First-principles data

According to TPSS, Ir (I4/mmm, #139) has a density of states within about 0.2 eV of the Fermi energy of 1.172 states/eV per atom and a Fermi velocity averaged over the Fermi surface of 6.640 10⁵ m/s.

According to GAM, In3Al2P2Sb3 (R3m, #160) has a bulk elastic modulus of 44 GPa.

According to PBEsol, HfSnGe2O8 (Cmmm) has an isotropically averaged refractive index n(λ → ∞) of 2.148.

According to HSE06, Mg4ZnSe5 (R3m) (+3% uniaxial strain along [1-100], other dimensions held) has a calculated E_gap of 2.79 eV.